Relaxed structures from a DFT study of Mn on In's site at the In core of the 90° Shockley partial in InP (F-43m)

They can include metastable forms and reference structures, such as a clean host or a free molecule. Learned potentials proposed many of the starting structures, and made any amorphous part.

The defect in the dipole's cell (In287MnP288, charge +1, net moment 5 μB), relaxed in r2SCAN:
576
Lattice="20.4103 -20.5032 0.021 22.9027 20.5032 -0.0398 0 0 16.707" pbc="T T T"
P 11.417 -10.67 0.018
P 21.136 -7.262 0.006
P 28.302 -7.261 0.004
In 8.95 -6.382 0.009
In 23.545 -6.397 0.003
In 30.701 -6.426 0.026
P 30.78 -3.86 0.011
P 37.695 -3.923 -0.002
P 8.857 -3.823 0.003
P 23.691 -3.836 0
In 18.926 -2.983 0
In 26.098 -2.957 -0.008
In 8.163 0.472 0.029
P 36.882 2.938 -0.012
P 22.065 2.991 -0.008
P 15.01 3.115 0.004
In 10.284 3.946 0
In 17.388 3.912 0.009
In 24.484 3.867 -0.012
P 24.597 6.422 -0.005
P 31.882 6.359 0.036
P 17.444 6.453 0.012
In 34.307 7.249 -0.011
In 12.662 7.274 -0.006
In 19.837 7.291 0
In 27.018 7.267 -0.001
P 12.65 9.81 -0.006
P 19.845 9.841 0.005
P 27.052 9.828 -0.009
In 15.046 10.639 0.038
In 22.241 10.701 -0.01
In 29.471 10.682 0.003
P 29.439 13.246 -0.021
P 22.189 13.259 -0.018
In 17.394 14.033 -0.003
In 24.594 14.112 -0.026
In 31.866 3.78 0.111
P 15.007 13.186 0.091
In 14.539 0.606 0.22
In 33.184 -3.083 0.288
P 33.932 -0.611 0.9
In 12.072 0.607 1.553
P 36.007 -0.624 1.737
In 12.675 -6.318 2.038
P 12.765 -3.736 1.952
P 30.045 -0.495 2.008
In 25.376 0.448 1.993
In 40.868 0.451 2.017
In 6.741 3.918 2.042
In 9.057 7.306 2.048
In 23.231 17.517 2.038
P 22.872 20.067 2.003
P 17.633 -17.504 2.079
In 20.045 -16.647 2.079
P 19.916 -14.094 2.085
P 27.08 -14.044 2.068
In 15.031 -13.266 2.093
In 22.322 -13.241 2.082
P 15.036 -10.685 2.091
P 22.286 -10.684 2.086
P 29.447 -10.661 2.085
In 31.858 -9.886 2.096
In 10.214 -9.771 2.112
In 17.463 -9.822 2.093
In 24.684 -9.819 2.087
P 31.844 -7.35 2.097
P 17.514 -7.253 2.1
P 24.718 -7.263 2.089
P 10.232 -7.183 2.097
In 19.942 -6.403 2.095
In 27.117 -6.417 2.087
P 27.223 -3.859 2.079
P 5.228 -3.816 2.096
P 20.093 -3.84 2.101
In 36.514 -3.137 2.1
In 22.519 -2.966 2.084
In 29.619 -3.036 2.095
In 7.649 -2.921 2.126
In 15.287 -2.93 2.067
P 15.901 -0.438 2.127
P 22.93 -0.424 2.059
In 4.783 0.435 2.108
In 18.277 0.432 2.113
P 4.391 2.979 2.062
P 18.51 2.987 2.094
P 25.703 2.994 2.064
P 11.437 3.051 2.05
In 35.546 3.72 2.075
In 28.16 3.825 2.072
In 20.904 3.86 2.089
In 13.798 3.961 2.068
P 35.509 6.317 2.065
P 21.006 6.416 2.09
P 28.241 6.392 2.08
P 13.846 6.49 2.095
In 30.675 7.237 2.129
In 16.253 7.276 2.102
In 23.407 7.285 2.086
P 16.249 9.819 2.12
P 23.437 9.843 2.082
P 30.704 9.819 2.092
In 18.64 10.671 2.096
In 25.848 10.7 2.079
P 18.589 13.222 2.094
P 25.813 13.262 2.067
In 20.975 14.093 2.073
In 28.229 14.125 2.072
P 20.844 16.649 2.052
In 34.225 -6.531 2.225
P 7.238 -0.377 2.22
P 33.034 2.885 2.249
P 34.165 -3.994 2.411
In 32.349 0.418 2.649
P 12.345 -0.438 3.896
P 39.575 -0.432 4.035
In 28.821 0.43 4.04
In 37.092 0.43 3.983
In 11.635 -2.901 4.099
P 3.531 -0.451 4.139
P 26.433 -0.436 4.135
In 1.129 0.436 4.129
P 14.93 2.977 4.133
P 36.855 2.973 4.143
P 7.876 3.116 4.138
In 39.295 3.842 4.122
In 10.26 3.963 4.135
P 10.257 6.499 4.129
P 24.437 16.649 4.133
In 19.64 17.53 4.127
P 21.226 -17.517 4.172
In 23.622 -16.655 4.174
P 16.278 -14.101 4.176
P 23.504 -14.103 4.174
In 18.7 -13.245 4.173
In 25.894 -13.239 4.174
P 11.421 -10.684 4.19
P 18.677 -10.684 4.176
P 25.851 -10.69 4.177
In 28.244 -9.857 4.176
In 13.835 -9.774 4.173
In 21.091 -9.83 4.176
P 21.137 -7.269 4.178
P 28.245 -7.319 4.179
P 13.862 -7.189 4.159
In 30.658 -6.585 4.191
In 16.311 -6.367 4.187
In 23.543 -6.402 4.176
In 9.028 -6.246 4.186
P 30.639 -4.063 4.168
P 37.705 -3.898 4.201
P 16.43 -3.801 4.2
P 23.681 -3.844 4.172
P 9.063 -3.637 4.186
In 3.937 -2.993 4.172
In 18.899 -2.965 4.186
In 26.087 -2.984 4.166
P 19.35 -0.431 4.245
In 14.734 0.407 4.218
In 21.784 0.44 4.183
P 29.353 2.948 4.184
P 22.085 2.99 4.172
In 17.319 3.84 4.173
In 24.504 3.859 4.158
P 17.411 6.396 4.187
P 24.615 6.421 4.166
P 31.878 6.35 4.24
In 34.31 7.232 4.16
In 12.654 7.303 4.18
In 19.807 7.256 4.177
In 27.034 7.281 4.166
P 12.642 9.839 4.18
P 19.829 9.81 4.179
P 27.079 9.85 4.162
In 15.052 10.624 4.216
In 22.224 10.68 4.171
In 29.501 10.728 4.171
P 22.174 13.237 4.161
P 29.508 13.311 4.153
In 17.396 14.05 4.188
In 24.576 14.094 4.153
In 8.363 0.6 4.343
In 31.848 3.772 4.331
P 15.027 13.162 4.267
In 32.925 -3.119 4.49
P 32.249 -0.63 5.128
In 10.835 0.598 5.644
P 30.17 -0.628 5.95
P 36.128 -0.497 6.13
In 40.814 0.436 6.134
P 5.198 -3.851 6.25
In 29.581 -3.122 6.242
In 7.605 -2.927 6.244
P 6.978 -0.439 6.24
P 4.378 2.983 6.245
P 11.435 3.041 6.181
In 13.822 3.867 6.229
In 28.125 3.855 6.246
P 13.836 6.42 6.246
In 9.058 7.296 6.225
P 25.8 13.24 6.238
In 20.97 14.095 6.246
In 28.214 14.099 6.233
P 20.831 16.654 6.22
In 23.218 17.521 6.217
P 22.841 20.071 6.169
P 17.602 -17.515 6.256
In 20.02 -16.658 6.26
P 19.903 -14.101 6.266
P 27.079 -14.059 6.272
In 15.073 -13.22 6.267
In 22.311 -13.249 6.266
P 15.052 -10.652 6.261
P 22.277 -10.69 6.268
P 29.447 -10.665 6.265
In 31.852 -9.866 6.292
In 10.216 -9.775 6.276
In 17.479 -9.813 6.265
In 24.675 -9.828 6.266
P 17.526 -7.251 6.263
P 24.705 -7.274 6.268
P 31.844 -7.328 6.302
P 10.23 -7.187 6.27
In 19.952 -6.403 6.267
In 27.106 -6.446 6.273
In 12.667 -6.307 6.268
P 27.187 -3.893 6.266
P 20.099 -3.845 6.266
P 12.737 -3.72 6.279
In 22.524 -2.974 6.265
In 36.508 -3.045 6.274
In 15.242 -2.918 6.309
P 22.933 -0.434 6.277
In 4.613 0.426 6.26
In 18.118 0.435 6.323
In 25.344 0.461 6.254
P 18.484 2.979 6.264
P 25.684 3.004 6.259
In 20.891 3.844 6.256
In 35.641 3.844 6.274
In 6.745 3.897 6.25
P 20.999 6.403 6.262
P 28.23 6.414 6.262
P 35.559 6.404 6.25
In 16.232 7.254 6.275
In 23.403 7.268 6.253
In 30.662 7.263 6.305
P 16.241 9.801 6.301
P 23.432 9.828 6.255
P 30.7 9.836 6.266
In 18.635 10.652 6.267
In 25.843 10.68 6.25
P 18.592 13.203 6.266
In 34.236 -6.522 6.37
P 15.656 -0.381 6.442
P 33.22 2.942 6.429
P 34.191 -3.979 6.485
In 33.847 0.467 6.818
P 10.541 -0.44 8.01
In 29.122 0.438 8.194
In 37.364 0.405 8.167
P 21.223 -17.519 8.349
P 13.886 -7.218 8.341
P 8.848 -3.822 8.343
In 3.954 -2.991 8.343
In 26.098 -2.958 8.348
In 11.259 -2.904 8.26
P 39.753 -0.45 8.274
P 26.633 -0.43 8.265
In 1.089 0.429 8.331
In 8.148 0.41 8.313
In 21.741 0.441 8.348
P 36.88 2.937 8.343
P 7.93 2.984 8.308
P 29.389 2.978 8.312
P 14.998 3.103 8.342
In 10.273 3.922 8.252
In 24.482 3.864 8.346
In 39.294 3.854 8.32
P 24.595 6.419 8.35
P 10.251 6.461 8.303
In 34.307 7.249 8.342
In 12.654 7.263 8.326
P 12.647 9.802 8.342
P 27.05 9.824 8.345
In 22.234 10.692 8.343
P 22.178 13.249 8.336
P 29.437 13.24 8.33
In 17.392 14.03 8.35
In 24.582 14.1 8.326
P 24.446 16.655 8.305
In 19.64 17.497 8.318
In 23.621 -16.657 8.357
P 16.281 -14.09 8.359
P 23.512 -14.099 8.354
In 18.702 -13.237 8.358
In 25.896 -13.207 8.352
P 11.417 -10.67 8.37
P 18.674 -10.675 8.358
P 25.874 -10.657 8.355
In 13.839 -9.793 8.356
In 21.089 -9.823 8.357
In 28.276 -9.82 8.356
P 21.135 -7.262 8.36
P 28.302 -7.265 8.361
In 8.947 -6.378 8.357
In 16.33 -6.396 8.357
In 23.544 -6.397 8.358
In 30.7 -6.427 8.38
P 30.781 -3.861 8.364
P 37.693 -3.925 8.351
P 16.473 -3.839 8.36
P 23.691 -3.836 8.355
In 18.921 -2.986 8.362
P 3.505 -0.454 8.366
P 19.326 -0.447 8.38
P 22.062 2.988 8.352
In 17.376 3.903 8.354
P 17.438 6.444 8.363
P 31.883 6.359 8.39
In 19.831 7.283 8.352
In 27.016 7.263 8.353
P 19.838 9.833 8.359
In 15.042 10.635 8.388
In 29.47 10.678 8.356
P 15.005 13.182 8.443
In 31.866 3.78 8.465
In 33.184 -3.083 8.642
In 14.542 0.594 8.567
P 33.934 -0.612 9.253
In 12.008 0.658 9.757
P 36.007 -0.626 10.093
P 12.724 -3.684 10.31
In 25.378 0.447 10.349
P 11.438 3.086 10.337
P 17.63 -17.506 10.438
In 20.041 -16.648 10.442
P 19.915 -14.094 10.443
P 27.088 -14.076 10.425
In 15.03 -13.266 10.448
In 22.321 -13.242 10.442
P 15.035 -10.685 10.446
P 22.286 -10.685 10.442
P 29.45 -10.686 10.44
In 31.857 -9.894 10.445
In 17.463 -9.825 10.449
In 24.683 -9.82 10.443
P 31.843 -7.357 10.449
P 24.719 -7.265 10.443
P 10.229 -7.182 10.444
In 27.118 -6.42 10.443
In 12.66 -6.28 10.395
P 27.225 -3.862 10.433
P 5.205 -3.837 10.443
In 22.519 -2.968 10.439
In 29.621 -3.037 10.449
In 15.261 -2.943 10.426
P 30.047 -0.496 10.36
P 22.933 -0.427 10.421
In 4.749 0.413 10.416
In 40.858 0.449 10.389
P 4.41 2.969 10.411
P 18.488 2.981 10.448
P 25.703 2.993 10.42
In 35.546 3.721 10.43
In 28.16 3.825 10.427
In 6.781 3.879 10.395
In 20.888 3.853 10.445
In 13.801 3.978 10.396
P 35.508 6.318 10.419
P 20.997 6.409 10.443
P 28.24 6.392 10.435
P 13.843 6.502 10.436
In 9.066 7.275 10.397
In 23.399 7.277 10.44
P 23.431 9.836 10.435
P 30.704 9.819 10.445
In 18.639 10.67 10.449
In 25.841 10.69 10.432
P 18.586 13.22 10.448
P 25.803 13.25 10.419
In 20.973 14.09 10.428
In 28.218 14.109 10.42
P 20.84 16.646 10.407
In 23.227 17.514 10.396
P 22.857 20.062 10.395
In 10.214 -9.77 10.462
P 17.515 -7.257 10.457
In 19.943 -6.406 10.45
P 20.094 -3.844 10.458
In 36.514 -3.139 10.455
In 7.62 -2.939 10.452
P 7.193 -0.411 10.493
P 15.827 -0.442 10.525
In 18.223 0.429 10.494
In 30.675 7.237 10.482
In 16.252 7.279 10.451
P 16.247 9.82 10.472
In 34.224 -6.535 10.578
P 33.034 2.885 10.603
P 34.165 -3.997 10.764
In 32.351 0.417 11.002
P 12.042 -0.342 12.266
In 37.089 0.43 12.342
P 39.57 -0.435 12.404
In 28.826 0.43 12.392
In 10.282 3.905 12.436
P 21.243 -17.519 12.526
In 23.644 -16.667 12.523
P 16.277 -14.103 12.529
P 23.512 -14.112 12.528
In 18.698 -13.247 12.529
In 25.901 -13.247 12.52
P 11.419 -10.681 12.543
P 18.677 -10.686 12.531
P 25.854 -10.697 12.528
In 28.25 -9.868 12.527
In 13.831 -9.768 12.523
In 21.09 -9.832 12.53
P 21.139 -7.273 12.532
P 28.247 -7.328 12.532
P 13.858 -7.18 12.504
In 30.659 -6.589 12.544
In 16.31 -6.369 12.541
In 23.543 -6.403 12.528
In 9.019 -6.266 12.533
P 30.639 -4.066 12.521
P 23.684 -3.846 12.525
P 9.031 -3.664 12.52
In 3.944 -2.991 12.524
In 18.895 -2.969 12.539
In 26.089 -2.984 12.518
In 11.567 -2.881 12.462
P 3.577 -0.445 12.513
P 26.439 -0.438 12.487
In 1.162 0.434 12.5
In 21.773 0.438 12.537
Mn 7.928 0.637 12.504
P 29.354 2.948 12.537
P 7.926 3.022 12.492
P 14.891 2.989 12.485
P 22.077 2.987 12.525
P 36.853 2.972 12.499
In 17.301 3.834 12.527
In 39.293 3.84 12.478
In 24.498 3.857 12.511
P 17.401 6.392 12.54
P 24.611 6.419 12.52
P 10.26 6.451 12.487
In 34.309 7.234 12.513
In 12.649 7.296 12.525
In 19.8 7.252 12.53
In 27.031 7.278 12.519
P 12.637 9.832 12.532
P 19.827 9.808 12.532
P 27.075 9.846 12.516
In 22.223 10.679 12.524
In 29.496 10.722 12.525
P 22.176 13.237 12.515
P 29.499 13.303 12.504
In 17.394 14.048 12.542
In 24.578 14.094 12.506
P 24.443 16.651 12.488
In 19.64 17.529 12.484
P 37.705 -3.9 12.557
P 16.425 -3.803 12.552
P 19.335 -0.434 12.601
In 14.575 0.429 12.555
P 31.878 6.351 12.594
In 15.049 10.62 12.568
P 15.025 13.158 12.62
In 31.849 3.772 12.685
In 32.925 -3.121 12.843
P 32.249 -0.632 13.481
P 30.171 -0.629 14.303
In 11.313 0.649 14.448
P 36.122 -0.499 14.485
In 40.829 0.437 14.492
P 22.863 20.074 14.531
P 17.61 -17.514 14.608
In 20.03 -16.66 14.61
P 19.905 -14.103 14.618
P 27.091 -14.063 14.618
In 22.314 -13.251 14.615
In 15.072 -13.221 14.618
P 15.052 -10.654 14.607
P 22.278 -10.693 14.62
P 29.453 -10.677 14.617
In 31.854 -9.868 14.647
In 10.216 -9.775 14.631
In 17.479 -9.815 14.617
In 24.675 -9.828 14.613
P 17.529 -7.255 14.613
P 24.705 -7.274 14.62
P 10.227 -7.187 14.623
In 19.953 -6.405 14.618
In 27.107 -6.447 14.622
In 12.664 -6.309 14.613
P 27.188 -3.894 14.619
P 5.22 -3.83 14.605
P 20.102 -3.849 14.615
P 12.729 -3.714 14.612
In 29.581 -3.123 14.594
In 22.526 -2.976 14.615
In 36.507 -3.046 14.628
In 7.637 -2.928 14.597
P 7.223 -0.392 14.551
P 22.941 -0.437 14.619
In 4.772 0.421 14.589
In 25.35 0.462 14.602
P 4.42 2.974 14.59
P 18.471 2.98 14.617
P 25.685 3.005 14.609
P 11.438 3.139 14.582
In 20.883 3.844 14.607
In 35.639 3.845 14.629
In 6.784 3.896 14.579
In 13.869 3.916 14.605
In 28.125 3.855 14.598
P 20.997 6.404 14.616
P 28.23 6.414 14.615
P 35.557 6.405 14.604
P 13.838 6.454 14.606
In 9.069 7.282 14.578
In 16.242 7.266 14.632
In 23.402 7.271 14.606
P 23.435 9.832 14.609
P 30.699 9.836 14.62
In 18.639 10.658 14.621
In 25.847 10.688 14.603
P 18.596 13.207 14.62
P 25.81 13.251 14.592
In 20.975 14.099 14.6
In 28.225 14.113 14.587
P 20.839 16.658 14.575
In 23.228 17.525 14.572
P 31.844 -7.33 14.656
In 34.236 -6.524 14.723
In 15.238 -2.912 14.657
In 18.076 0.438 14.661
In 30.662 7.263 14.659
P 16.244 9.81 14.655
P 34.19 -3.981 14.84
P 15.589 -0.362 14.757
P 33.219 2.942 14.783
In 33.843 0.467 15.173
P 10.544 -0.493 16.543
In 29.122 0.438 16.546
In 37.363 0.406 16.517
In 11.292 -2.983 16.637
P 39.75 -0.451 16.621
P 26.634 -0.429 16.617
P 21.238 -17.521 16.695
In 23.636 -16.661 16.692
P 16.281 -14.089 16.71
P 23.517 -14.102 16.701
In 18.702 -13.237 16.709
In 25.896 -13.2 16.693
P 18.675 -10.675 16.71
P 25.874 -10.652 16.702
In 13.842 -9.802 16.703
In 21.09 -9.823 16.709
In 28.276 -9.815 16.701
P 13.891 -7.229 16.679
In 16.332 -6.395 16.704
P 16.477 -3.837 16.699
In 3.977 -2.975 16.701
P 3.613 -0.426 16.699
P 19.336 -0.446 16.693
In 1.162 0.431 16.667
In 21.749 0.444 16.682
P 7.933 3.025 16.68
P 29.388 2.978 16.665
In 39.297 3.855 16.67
P 10.256 6.478 16.674
P 24.467 16.67 16.66
In 19.642 17.497 16.67
